Calculated properties

ordered Hf0.5Zr0.5O2 (space group #7), scandium-magnesium pair (Sc_Hf–Mg_Hf), ordered alloy, lowest-energy configuration for each charge state
functional: HSE06
remark: the pair may not be bound; not checked against measurements
hydrostatic strain-induced shift in formation energy for charge state q = -3 at ΔV/V = -1.5%, with E_F at the valence band maximum: 89 meV
hydrostatic strain-induced shift in formation energy for charge state q = -3 at ΔV/V = +1.5%, with E_F at the valence band maximum: -91 meV
E_form(ε_biax = -2%) − E_form(ε_biax = 0), (001) plane, q = -3, E_F = E_V: 19 meV
E_form(ε_biax = +2%) − E_form(ε_biax = 0), (001) plane, q = -3, E_F = E_V: -111 meV
formation energy change ΔE_form at the VBM for defect charge -3 (uniaxial stress ∥ [100], -1% strain): -52 meV
formation energy change ΔE_form at the VBM for defect charge -3 (uniaxial stress ∥ [100], +1% strain): 37 meV

antipolar orthorhombic Pbca Hf0.75Zr0.25O2 with a strontium cation fraction of 6.25% and a compensating oxygen-vacancy concentration of 3.12% of O sites, zero pressure, one Hf23Zr7Sr2O62 SQS
functional: PBEsol
remark: not checked against measurements
relative energy (polar Pca2_1 phase = 0): -23.0 meV per formula unit

YAG (Y3Al5O12) (space group #230), copper-for-aluminum substitution, at the 16a Wyckoff position, CN = 6 (O), d_avg = 1.92 Å, Δμ_i = 0 for all exchanged species, referenced to the pure elements
functional: HSE06
remark: not checked against measurements
energy of defect formation with the Fermi level at the gap centre: 6.81 eV
energetically most favorable charge state, Fermi level halfway between VBM and CBM: -1 e
E_f(q = +2, E_F = E_VBM): 7.14 eV
E_f(q = +1, E_F = E_VBM): 7.14 eV
E_f(q = 0, E_F = E_VBM): 7.48 eV
E_f(q = -1, E_F = E_VBM): 9.95 eV

1T-HfS2 (space group #164), silver-for-hafnium substitution
functional: r²SCAN+rVV10
minimum Ag–S interatomic distance in charge state -3: 2.66 angstrom
displacement of Ag from the lattice site in charge state -3: 0.03 angstrom

4H-SiC (space group P63mc), Ga on Si's site next to interstitial C, 4H polytype, charge 0, spin 1/2, on the quasi-cubic site of Si, about Cs symmetry, nucleus: C with 4 Si at 1.86 to 1.90 Å, 3.02 Å from the atom with the most spin, mean of 2 alike
functional: r²SCAN on HSE06 geometries
spin density integrated over the atom's Voronoi cell: 0.018 electrons

a-InGaZnO (In:Ga:Zn = 1:2:1) with one O atom replaced by Cl, in place of an O atom that had two Ga neighbors at 1.84 and 1.87 Å and one Zn neighbor at 2.33 Å
functional: HSE06
remark: a learned potential made the glass; not checked against measurements; one site in one model
Fermi level, counted upwards from the conduction band minimum, at which the ion takes two electrons and parts into a neutral O vacancy and a distant ion (charge +1): 0.76 eV

AlN, vacancy-zinc pair (v_Al–Zn_Al), total magnetic moment 3 μB for q = -1 and 2 μB for q = -2
functional: DD-r²SCAN
remark: the spin is unsure; the pair isn't bound at some charges; such values missed their lab check
vertical PL energy, conduction band electron captured by the defect at q = -1: 3.07 eV
vertical absorption energy for exciting an electron from the defect at charge -2 to the conduction band: 4.53 eV
vertical emission energy for radiative hole capture at charge state -2: 2.12 eV
vertical absorption energy for exciting a valence band electron to the defect at charge -1: 3.58 eV

trigonal LiNbO3, cadmium-for-niobium substitution
functional: DD-RSH-CAM
remark: an unsure finite-size correction; a charge may not be stable
trap level E_t − E_v (3-/5-): 5.65 eV
trap depth E_c − E_t (3-/5-): 0.54 eV

aqueous-phase scission of the indium–phosphorus bond in In(OH)2(H2O)-PH2 (a molecular model for InP) by HF, 4 additional explicit water molecules, 1 M etchant, pathway in which the metal first binds the incoming group
functional: ωB97M-V/C-PCM//B3LYP-D4
remark: this method missed its lab check; the metal has fewer neighbors than in many solids, so may react far more easily than its film; the metal may hold too few waters; ωB97M-V's barriers on metals are below measured ones
ΔG‡ at 25 °C (maximum rise in G from the reactants or any prior on- or off-path minimum): 94.8 kJ mol⁻¹
log10 k (Eyring, per bond, k in s⁻¹, 25 °C, 1 M etchant): -3.8

gaseous Rh(CO)3(NO), name: tricarbonyl(nitrosyl)rhodium
functional: G0W0@ωB97X-D3(BJ)//ωB97X-D3(BJ)
remark: not checked against measurements
BE of occupied level 1 (levels counted from the highest, degeneracies grouped): 8.7 eV
BE of occupied level 2 (levels counted from the highest, degeneracies grouped): 9.2 eV
BE of occupied level 3 (levels counted from the highest, degeneracies grouped): 10.6 eV
BE of occupied level 4 (levels counted from the highest, degeneracies grouped): 15.7 eV
BE of occupied level 5 (levels counted from the highest, degeneracies grouped): 16.3 eV
BE of occupied level 6 (levels counted from the highest, degeneracies grouped): 16.8 eV

amorphous gallium zinc oxide with an atomic Ga:Zn ratio of 1:1, Ga atom (bonded to 4 O; 3.76 Å from the defect) at an O vacancy (charge 0; the missing O was bonded to 1 Ga and 2 Zn; nearest metals Ga at 1.5 Å, Zn at 1.6 Å, Zn at 1.7 Å, Zn at 3.5 Å and Zn at 3.6 Å)
functional: r2SCAN
remark: not checked against measurements; a learned potential made the glass; with the core hole its sign may differ
initial-state ΔBE(Ga 1s) vs. the Ga mean in the defect-free film: -0.08 eV
initial-state contribution to the Ga 1s binding energy shift, referenced to the same atom with no defect present: -0.07 eV

pristine m-ZrO2(001), ordered monolayer of the amine C4H11N (R-NH2 → RNH2*, R = butyl), areal density 2.48 nm⁻², 2-molecule supercell
functional: optB88-vdW on rev-vdW-DF2 geometries
remark: this kind of calculation missed its lab check; such changes were mostly too negative; the surface may rebuild to a lower form; includes a rearrangement of the surface
coating-induced vacuum level shift without band bending: -1.52 eV